Calculated properties

| Crystal | Symmetry | Case | Method | Result |
|---|---|---|---|---|
| AgPd2Sn | P4/mmm | - | PBEsol | density of states within about 0.4 eV of the Fermi level 0.481 states/eV per atom |
| Ge4Ni6Pt | P3m1 | - | HISS | density of states within about 0.4 eV of the Fermi level 0.288 states/eV per atom |
| Al5BaPd2 | Immm | - | r2SCAN+SOC | density of states within about 0.4 eV of the Fermi level 0.320 states/eV per atom |
| Cr4HfZr | F-43m | - | HSE06 | density of states within about 0.4 eV of the Fermi level 0.503 states/eV per atom |
| Al3Sc3Si2Zn | P-62m | Au atom occupying a Zn lattice site, 16.7% Au | TASK | density of states within about 0.4 eV of the Fermi level 0.412 states/eV per atom |
| Sr2Zn3InAl4 | C222 | - | r2SCAN+rVV10 | density of states within about 0.4 eV of the Fermi level 0.303 states/eV per atom |
| Cu2STe | I-42d | neutral S vacancy, 32-atom cell | PBEsol | density of states within about 0.4 eV of the Fermi level 0.617 states/eV per atom |
| LaMgRh4 | F-43m | neutral Mg-on-La antisite defect, 24-atom cell | HSE03 | density of states within about 0.4 eV of the Fermi level 0.634 states/eV per atom |
| Ge2PV6 | P31m | neutral interstitial O atom, 27-atom cell | HSE06 | density of states within about 0.4 eV of the Fermi level 0.506 states/eV per atom |
| C2N3Nb4W | P3m1 | O atom occupying a C lattice site (site 1 of 2), 1 in 8 | r2SCAN+rVV10 | density of states within about 0.4 eV of the Fermi level 0.254 states/eV per atom |
| Al6Co5 | C2/m | Ni atom occupying a Co lattice site (14-fold site), 1 in 15 | HSE06 | density of states within about 0.4 eV of the Fermi level 0.262 states/eV per atom |
| Ag4Hf3W4Zr | I4mm | - | HSE06 | density of states within about 0.4 eV of the Fermi level 0.371 states/eV per atom |
| Bi3Hf2Sb3 | Cm | - | HISS | density of states within about 0.4 eV of the Fermi level 0.375 states/eV per atom; energy of mixing from HfBi3 and HfSb3 in the Cmcm structure 11.81 meV/atom |
| Mo10PSi5 | C2 | neutral Mo vacancy (6-fold site), 32-atom cell | PBEsol | density of states within about 0.4 eV of the Fermi level 0.639 states/eV per atom |
| AlC2Nb4Zn | P-6m2 | neutral Nb vacancy (site 1 of 2), 32-atom cell | r2SCAN+SOC | density of states within about 0.4 eV of the Fermi level 0.403 states/eV per atom |
| InNi2Te | Pbcm | - | r²SCAN | density of states within about 0.4 eV of the Fermi level 0.577 states/eV per atom |
| Ge4Ni3PdSr2 | C222 | - | r²SCAN | density of states within about 0.4 eV of the Fermi level 0.559 states/eV per atom |
| Au4Mg2Rh | I4/mmm | neutral Rh-on-Au antisite defect, 28-atom cell | PBEsol | density of states within about 0.4 eV of the Fermi level 0.497 states/eV per atom |
| Ga4NiSr2Zn3 | C222 | - | PBEsol | density of states within about 0.4 eV of the Fermi level 0.475 states/eV per atom |
| Au2Ta3 | I4/mmm | - | AM05 | density of states within about 0.4 eV of the Fermi level 0.591 states/eV per atom |
| CuIn3Pd4 | P4/mmm | - | r²SCAN | density of states within about 0.4 eV of the Fermi level 0.325 states/eV per atom |
| Ca7Sr | Fm-3m | - | HSE06 | density of states within about 0.4 eV of the Fermi level 0.930 states/eV per atom |
| Ge2Si3Sn5 | Imm2 | neutral Ge vacancy (site 1 of 2), 30-atom cell | LDA | density of states within about 0.4 eV of the Fermi level 0.228 states/eV per atom |
| HfSiTa | Fmmm | - | SG4 | density of states within about 0.4 eV of the Fermi level 0.466 states/eV per atom |
| BaPtIn3 | P4/nmm | neutral In interstitial, 30-atom cell | HSE06 | density of states within about 0.4 eV of the Fermi level 0.399 states/eV per atom |
| CuGaNiSr | R3m | Ca atom occupying a Sr lattice site, 1 in 8 | r2SCAN+rVV10 | density of states within about 0.4 eV of the Fermi level 0.501 states/eV per atom |
| In2Mg6Zn | P-62m | - | HSE06 | density of states within about 0.4 eV of the Fermi level 0.343 states/eV per atom |
| Sr2Cu6As5 | I4/mmm | neutral Cu-on-As antisite (site 2 of 3), 26-atom cell | r2SCAN+SOC | density of states within about 0.4 eV of the Fermi level 0.275 states/eV per atom |
| Fe5Pt2PdNi2 | P4/mmm | Co substituting for Pt, 25% Co | PBEsol | density of states within about 0.4 eV of the Fermi level 0.878 states/eV per atom; spin polarisation near the Fermi level -41.27 %; net spin moment of the cell 32.97 μB; largest spin moment on one atom 2.773 μB |
| Ni3Si4Ti | Pmc2_1 | neutral Ni vacancy (12-fold site), 32-atom cell | LDA | density of states within about 0.4 eV of the Fermi level 0.453 states/eV per atom |
| HfP2Ti3 | I4mm | neutral Hf vacancy, 30-atom cell | HSE06 | density of states within about 0.4 eV of the Fermi level 0.512 states/eV per atom |
| Sc3P2 | Pnma | - | r2SCAN+D3(BJ)+SOC | density of states within about 0.4 eV of the Fermi level 0.676 states/eV per atom |